| Crystal | Space group | System | Method | Remark | Result | lab value |
|---|---|---|---|---|---|---|
| Fe₃Sn | P6₃/mmc, No. 194 | collinear AFM, moments changing sign from one (0001) plane to the next | r²SCAN | doubtful: it includes the strain energy of another functional's geometry | energy relative to the ferromagnetically initialized state 267.8 meV per Fe atom | - |
| BaZrPCl | R3m, No. 160 | - | PW91 | - | DOS near EF (about ±0.2 eV) 0.387 states/eV per atom; avg. Fermi velocity vF 2.349 10⁵ m/s | - |
| YGaAl2N4 | C2/m | -0.5% uniaxial strain along [100] | r²SCAN | - | conduction-band effective mass 0.48 m_0 | - |
| NbMo₂ReS₈ | P3m1, No. 156 | +1.5% equibiaxial strain in (0001) | rev-vdW-DF2 | - | ε⊥ (normal to the (0001) plane) -0.420 % | - |
| Li₂RhScO₄ | P3̄m1, No. 164 | using the Li₂RhAlO₄ cell parameters | PBEsol | - | mean nearest-neighbour distance 1.786 Å; average of the 6 shortest interatomic distances from the Sc site 2.045 Å | - |
| CuAu-type CuInSe₂ | - | P = 2 GPa | PBEsol | - | minimum optical phonon frequency ω_min at the Γ point (imaginary modes negative) 33.81 cm-1 | - |
| MnP-type WP | Pnma, No. 62 | [100] axis strained uniaxially by -1% | PBE | - | distance from tungsten to the furthest atom in its first coordination sphere 2.560 Å; mean strain normal to the load axis 0.287 % | - |
| Au3Cu4 | Imm2 | +1% biaxial strain in the (001) plane | PBEsol | doubtful | ε⊥ (normal to the (001) plane) -1.348 % | - |
| ZrCrS2 | Pmm2 | - | MACE-MPA-0 (machine-learned potential) | not the ground state | cell volume per atom 17.2 A^3/atom | - |
| Ga3InAlN5 | Cm | - | r²SCAN | - | calculated minimum direct band gap 1.611 eV | - |
| Ca₅Ga₂As₆ | Pbam, No. 55 | P = 0.5 GPa | revTPSS | - | calculated band-gap energy 0.16 eV | - |
| WZ InAs | - | - | PBE | - | minimum optical phonon frequency ω_min at the Γ point (imaginary modes negative) 37.61 cm-1 | - |
| Ta₄Ge₃ | C2/m, No. 12 | - | WC+SOC | - | DOS near EF (about ±0.2 eV) 0.648 states/eV per atom | - |
| TiV₂NbO₈ | C2/m, No. 12 | - | PBEsol | - | magnetization M 0.25 μB per atom | - |
| Pt₂HgV₂O₈ | Fddd, No. 70 | - | PBE+U | - | magnetization M 0.00 μB per atom | - |
| GeYSbS₄ | I4̄m2, No. 119 | - | PBE | - | density ρ 4.157 g/cm^3; mean nearest-neighbour distance 2.719 Å; a-axis length 5.494 Å; unit-cell parameter c 10.89 Å; average of the 6 shortest interatomic distances from the Y site 2.738 Å | - |
| HfTiOs₂As₂ | Amm2, No. 38 | (100) plane strained biaxially by +1%, remaining dimensions unchanged | PBEsol | doubtful: the average over energy may be far from the value at the Fermi level itself, and can even change the other way | DOS near EF (about ±0.4 eV) 0.584 states/eV per atom | - |
| SnSi₅ | C2/m, No. 12 | - | PET-OMat-S (machine-learned potential) | - | enthalpy of formation 0.08 eV atom⁻¹ | - |
| SnGeSSe | - | sheet, +1% uniaxial strain along a shortest lattice vector | WC | - | harmonic mean of the directional hole effective masses 0.189 m_0 | - |
| GeSi₁₃ | Cm, No. 8 | - | MACE-MPA-0 (machine-learned potential) | - | cell volume per atom 20.6 A^3/atom | - |
| CSi₃ | Cmcm, No. 63 | - | r²SCAN | - | density ρ 2.689 g/cm^3; mean nearest-neighbour distance 1.934 Å; a-axis length 7.054 Å; b lattice parameter 9.914 Å; unit-cell parameter c 3.400 Å; average of the 4 shortest interatomic distances from the C site 1.952 Å | - |
| CaTaO₃ | Pm3̄m, No. 221 | - | r²SCAN | - | DOS near EF (about ±0.2 eV) 0.230 states/eV per atom | - |
| WSn₃S₇Se | - | isolated sheet | AM05 | doubtful | work function 5.64 eV | - |
| RhCo | P-3m1 | - | r²SCAN | - | DOS near EF (about ±0.2 eV) 1.042 states/eV per atom; spin polarisation near the Fermi level -30.72 %; maximum local spin moment 2.048 Bohr magnetons | - |
| GaBNAs | P6̄m2, No. 187 | - | r2SCAN+D4 | - | harmonic mean of the directional hole effective masses 0.112 m_0 | - |
| cubic BaTiO₃ | Pm3̄m, No. 221 | -1% equibiaxial strain in (111) | PBEsol | - | calculated band-gap energy 1.73 eV | unstrained BaTiO3 (Pm-3m): band gap 3.41 eV (thermal gap from high-temperature equilibrium conductivity (above 600 C), conductivity minimum vs PO2) |
| Al3P2As | P3m1 | - | GFN1-xTB (tight binding) | - | G_VRH 34.53 GPa; Young's modulus (Voigt–Reuss–Hill average) 88.83 GPa; c11 123.6 GPa; c12 46.46 GPa; c13 38.05 GPa; c33 131.4 GPa | - |
| TaNbP₂ | Imm2, No. 44 | +2% equibiaxial strain in (001) | rev-vdW-DF2 | - | E_strained − E_unstrained 15.05 meV per atom; avg. in-plane stress (+ = tension) 7.384 GPa | - |
| LiAg₇ | Fm3̄m, No. 225 | - | r²SCAN | - | DOS near EF (about ±0.2 eV) 0.257 states/eV per atom | - |
| PbCaZr₂O₆ | P4/mmm, No. 123 | - | HSE06@PBE | - | calculated band-gap energy 4.30 eV | - |
| WMoSe₂Te₂ | P3m1, No. 156 | P = 1 GPa | LDA | - | conduction-band effective mass 0.44 m_0 | - |
| YSb₃Te₆ | - | isolated sheet | HSE06 | doubtful | ionization energy 5.58 eV | - |